Computed values

CF2 adsorbed on Si(111) with monolayer OH termination of the top Si atoms (coverage 0.87 per nm², intact) was studied in r2SCAN+rVV10 (remark: an idealized termination; at best metastable, as a reacted form is lower in r2SCAN+rVV10), where its minimum non-bonding separation of adsorbate C from surface H equals 1.92 angstrom and its maximum adsorption-induced C–F bond length change equals -0.003 angstrom.

Within r2SCAN+rVV10, CO on chlorinated α-Al2O3(0001) (5.1 nm⁻² terminal Cl, 5.1 nm⁻² bridging OH) (coverage 0.73 per nm², intact) is found to have a minimum non-bonding separation of adsorbate C from surface H of 2.02 angstrom and a maximum adsorption-induced C–O bond length change of -0.004 angstrom.

C2H6 adsorption on OH- and H-covered Ge(100)-2×1, one OH and one H per dimer, all OH on the same side of the row (coverage 0.78 per nm², intact) was studied in r2SCAN+rVV10, where its minimum non-bonding separation of adsorbate C from surface H equals 2.37 angstrom, its maximum adsorption-induced C–H bond length change equals 0.003 angstrom and its maximum change in C–C bond length upon adsorption equals 0.000 angstrom.